First-principles data

DFT-PBE predicts that vacancy-ordered double perovskite SnK₂Br₆ in #225 has an energy relative to the P4/mnc structure of 9.71 meV/atom.